Calculated properties

Crystal; Case; Method; Remark; Result
amorphous InGaZnO4 of low density (5.53 g/cm³); O atom (bonded to 2 In and 1 Ga at 1.88 to 2.22 Å), defect-free, quenched sample 2; r2SCAN with semicore states; "such values missed their lab check; a learned potential made the glass"; quadrupole coupling C_Q of ¹⁷O -3.72 MHz
gaseous nPr; name: propyl radical; ωB97M-V//ωB97X-D3(BJ); the ion is at best metastable; "C 2p share of the extra electron's orbital in the relaxed anion 85 %; C 2s share of the extra electron's orbital in the relaxed anion 9 %; root-mean-square radius of the extra electron's orbital in the relaxed anion 1.8 Å"
HfO2 with the monoclinic P21/c structure, Be acceptors on 3.12% of the cation sublattice, O-site vacancies (1.56%) providing charge compensation; epitaxially strained to the (001) plane of the polar phase at -2% biaxial strain, in its own lowest-energy orientation, single Hf31BeO63 SQS; r2SCAN meta-GGA; not checked against measurements; "shortest edge of the pseudocubic cell 4.944 Å; middle edge of the pseudocubic cell 5.143 Å; longest edge of the pseudocubic cell 5.352 Å"
pristine Ru(0001); "RuO4 adsorbed on a full inhibitor layer of 1,2,4-triazole (bound by triazole → C2H3N3*; 3.8 per nm²), less one molecule per cell,, simulation cell cross-section 1.57 nm²"; optB88-vdW//r2SCAN+rVV10; not checked against measurements; molecular adsorption energy (negative if bound) -3.64 eV
dechlorination step TiCpCl3* + AlH(CH3)2* → TiCpCl2* + AlH(CH3)2Cl* on the Al termination of Al3Ti(110); -; RPBE//rev-vdW-DF2; -; activation barrier from the separately adsorbed reactants 0.86 eV
α-quartz silica; pair made of boron substituting for silicon and arsenic substituting for silicon (BSi–AsSi), charge -1, spin 1/2, about C1 symmetry, nucleus: Si with 4 O at 1.60 to 1.63 Å, 3.19 Å from the atom with the most spin; HSE06 hybrid DFT; "this charge is never the stable one; the isotropic part lacks core polarization"; "principal ²⁹Si hyperfine value (smallest in size) -3.01 MHz; principal ²⁹Si hyperfine value (middle in size) -3.33 MHz; principal ²⁹Si hyperfine value (largest in size) -10.2 MHz"
θ-alumina; pair made of a vacant oxygen site and fluorine substituting for oxygen (VO–FO), ground-state structure at each charge state q; HSE06 hybrid DFT; "the supercell may bias an open shell's anisotropy; not checked against measurements"; "lowest principal value of the elastic dipole (positive if it expands the crystal) (charge 0) -4.9 eV; middle principal value of the elastic dipole (positive if it expands the crystal) (charge 0) 3.4 eV; highest principal value of the elastic dipole (positive if it expands the crystal) (charge 0) 6.5 eV"
c-boron nitride; nitrogen–boron divacancy (VN–VB), charge +2, spin 1, about C3v symmetry, nucleus: N with 3 B at 1.52 to 1.53 Å, with the most spin, mean of 3 alike; HSE06 hybrid DFT; -; "isotropic ¹⁴N hyperfine coupling a 26.9 MHz; axial ¹⁴N hyperfine coupling b (A∥ = a + 2b) 14.6 MHz; quadrupole coupling eQVzz/h of ¹⁴N 1.89 MHz; field-gradient asymmetry η 0.12; net spin on the atom (in its Voronoi cell) 0.545 electrons; net s spin on the atom (in its PAW sphere) 0.026 electrons"
splitting of surface-bound BCl into adsorbed boron and chlorine atoms on Mo(111); -; harmonic transition-state theory on optB88-vdW//rev-vdW-DF2; "the same calculation in rev-vdW-DF2 missed its lab check on barriers; the saddle has no imaginary mode on a rigid slab; the saddle is mainly another motion than the bond's breaking"; "log10 of the forward rate constant in s⁻¹ (200 °C) 12.3; log10 of the forward rate constant in s⁻¹ (300 °C) 12.3; log10 of the forward rate constant in s⁻¹ (400 °C) 12.4; log10 of the backward rate constant in s⁻¹ (300 °C, per site at unit coverages) 4.5"
substitutional Hf on the Si site 0.6 Å below the Ni-terminated δ-Ni2Si(100) surface; c > a > b cell setting; BEEF-vdW on rescaled rev-vdW-DF2 geometries; "the same calculation in rev-vdW-DF2 missed its lab check on pure metals; the clean slab may be magnetic"; substitution energy (Hf taken from solid Hf, Si returned to solid Si) 1.02 eV
BH adsorbed on W(110); cell cross-section 1.14 nm^2; rev-vdW-DF2; -; "mean formation energy per adsorbate (20.2 per nm², against BH3(g) and H2(g)) -1.69 eV; mean formation energy per adsorbate (23.7 per nm², against BH3(g) and H2(g)) -1.48 eV"
wurtzite GaN with Gd on 8.33% of the cation sites; (0001) film at -1% biaxial strain, one quasi-random Ga44Gd4N48 cell; r2SCAN+rVV10; -; "effective coordination number of Ga 4.0; mean bond length of Ga 1.944 Å; effective coordination number of Gd 4.0; mean bond length of Gd 2.217 Å; effective coordination number of N 3.8; mean bond length of N 1.952 Å"